Computed values

HSEsol gives a (100) slab of KNaEuNbO5 in P4/nmm, #129 (film 11.3 angstroms in thickness) (remark: doubtful: it includes the strain energy of another functional's geometry) a surface energy of 0.8 J/m².